Compound	Space group	System	Theory	Remark	Result
Bi2Cu5B4O14	P-1	at T = 300 K	r2SCAN meta-GGA	-	median mean free path (MFP) of heat-conducting phonons 21 nm; τ_median of heat-conducting phonons 8.8 ps
Cr2Co3Ir3	P-6m2	-	r2SCAN meta-GGA	-	zz component of the Ir electric-field-gradient tensor in its principal axis system -10.8 ×10²¹ V/m²; (Vxx − Vyy)/Vzz at the Ir site 0.07
Pu2(CN2)N2	P-3m1	-	r2SCAN meta-GGA	-	saturation magnetization 0.91 T
ZnInGaO4	R3m	substitutional hafnium impurity at the indium site, Δμ at the growth limit of lowest defect ΔHf	r2SCAN with HSE06 band edges	further charges may be stable	formation energy E_f of the defect with charge +1 for a Fermi level at the top of the valence band -2.31 eV; formation energy E_f of the defect with charge 0 for a Fermi level at the top of the valence band 0.67 eV